First-principles data

h-BN in P63/mmc, (0001)-plane biaxial strain: -1%; HSE06@PBE; calculated E_g: 4.9 eV [lab value: unstrained BN (hexagonal, P63/mmc): band gap = 5.97 eV (single crystal)]